Calculated properties

crystal & symmetry & system & theory & remark & result \\
\hline
GaAs (gallium monoarsenide) & F-43m, no. 216 & yttrium at a substitutional gallium site at the extrinsic stacking fault on the (111) plane, q = 0, with respect to the same defect in the bulk & r²SCAN (VASP) & not checked against measurements & relative energy of the site in a cubic-stacked layer 1.2 Å from the fault centre towards the anion-terminated face -0.129 eV; segregation energy in a hexagonally stacked layer 2.0 Å from the fault centre towards the cation face -0.079 eV; E_site (hexagonal stacking, 4.5 Å from the fault midplane toward the anion face) -0.082 eV; site energy at 5.3 Å from the fault center toward the cation face (cubic stacking) -0.126 eV; site energy at 8.6 Å from the fault center toward the cation face (cubic stacking) -0.003 eV \\
SiC (carborundum) & P63mc, no. 186 & lead occupying the silicon site at a fault with the (4,1) stacking sequence on the (0001) plane, 4H polytype, Zhdanov notation read toward the Si face, charge state 0, relative to the same defect at the bulk h site & PBEsol on rescaled r²SCAN geometries (VASP) & not checked against measurements & site energy at 0.3 Å from the fault center toward the cation face (cubic stacking) 0.045 eV; relative energy of the site in a cubic-stacked layer 2.2 Å from the fault centre towards the anion-terminated face 0.043 eV; segregation energy in a hexagonally stacked layer 2.8 Å from the fault centre towards the cation face -0.002 eV \\
Ge & P63/mmc & Sb on Ge's site at the I3 (T2) stacking fault on (0001), charge +1, relative to its site in the bulk & PBEsol on rescaled r²SCAN geometries (VASP) & not checked against measurements & site energy at 1.2 Å from the fault center (hexagonal stacking) 0.008 eV; site energy at 2.1 Å from the fault center (cubic stacking) 0.032 eV \\
Si (elemental silicon) & Fd-3m, no. 227 & substitutional Ga solute on the Si site at a coherent (111) twin boundary, q = 0, incl. its charge carrier as under heavy doping, this site minus the bulk site & r²SCAN (VASP) & not checked against measurements & site energy at 1.2 Å from the fault center (hexagonal stacking) -0.061 eV; site energy at 2.0 Å from the fault center (cubic stacking) -0.041 eV; site energy at 4.3 Å from the fault center (cubic stacking) -0.014 eV; site energy at 5.1 Å from the fault center (cubic stacking) -0.010 eV; site energy at 7.5 Å from the fault center (cubic stacking) -0.001 eV \\